[PBEsol] La2ScAlO6 (lanthanum scandium aluminum oxide) (space group R-3, #148) (remark: doubtful: two programs disagree under PBEsol): electron band mass = 2.64 m₀
[r2SCAN] WNbAl10 intermetallic (space group P312, #149): density = 4.867 g/cm3, mean NN distance = 2.754 angstrom, a = 4.914 angstrom, cell parameter along the c axis = 8.918 angstrom, mean bond length between the Nb site and its 12 nearest neighbours = 2.814 angstrom